Computed values

Al4GeAs2Se [I-42m] by PBEsol → E_form -0.38 eV/atom
As2BaCu [R-3m, #166] by N12 → E_form -0.35 eV/atom
Ba2Pd [I4/mmm] by PBEsol → E_form -0.34 eV/atom
Al3GeSr2 [R-3m, #166] by LDA → E_form -0.44 eV/atom
AgSe2Y [C2/m, #12] by LDA → E_form -1.23 eV/atom
NiRuTiW [Pmmm, #47] by r2SCAN → E_form -0.15 eV/atom
At4Cl3FSr4 [I-42m, #121] by r²SCAN+D3(BJ) → E_form -2.60 eV/atom
InIr2Zr [I4/mmm, #139] by r2SCAN → E_form -0.73 eV/atom
Rb3Sc3Se2Te4 [C2/m, #12] by vdW-DF3-opt1 (remark: doubtful: it includes the strain energy of another functional's geometry) → E_form -1.44 eV/atom
AgIrSn4 [P4/mmm, #123] by PET-OMat-S (machine-learned potential) → E_form -0.11 eV/atom
MgSc2 [Cmcm, #63] by SOGGA → E_form -0.03 eV/atom
ordered Cd0.2Hg0.2Zn0.6Te [Imm2, #44] by LDA → E_form -0.35 eV/atom
Cl3Mg3P [Pm, #6] by SCAN → E_form -1.56 eV/atom
ordered Hf0.5Ti0.5Te3 [Pm, #6] by r²SCAN+D3(BJ)-ATM → E_form -0.66 eV/atom
BrH3K4 [Pmmm, #47] by vdW-DF3-opt2 → E_form -0.67 eV/atom
GaMg2O6Pt [R3, #146] by r²SCAN+D3(BJ)-ATM → E_form -1.87 eV/atom
ordered Mg0.25Hg0.75Te [P-43m, #215] by WC → E_form -0.28 eV/atom
Cu7Si [Fm-3m] by HSE06 → E_form -0.04 eV/atom
ordered Mg0.25Zn0.75Se0.5Te0.5 [C2, #5] by PBEsol+D3(BJ) (remark: doubtful: it includes the strain energy of another functional's geometry) → E_form -0.47 eV/atom
MgCdSSe [Pmm2] by r2SCAN → E_form -1.16 eV/atom
C4NbSi2W [P3m1, #156] by r²SCAN+SOC → E_form 0.05 eV/atom
CsRbTe [F-43m, #216] by PET-OMAD-S (machine-learned potential) → E_form -1.00 eV/atom
Co6Ge3Ti2Zr [Immm, #71] by r²SCAN+rVV10 → E_form -0.51 eV/atom
NaAgLiRhH6 [P3m1] by PET-OMat-S (machine-learned potential) → E_form -0.23 eV/atom